Calculated properties

- Hf2Pd [I4/mmm], +1% biaxial strain in the (001) plane: PBEsol calculated bandgap 0.0 eV
- D022 Al3V [I4/mmm], -0.8% uniaxial strain along [110]: LDA calculated bandgap 0.0 eV